formula  symmetry  case  theory  computed energy band gap [eV]
Be2SnSiAs4  I-4  +0.8% biaxial strain in the (110) plane  TASK  1.16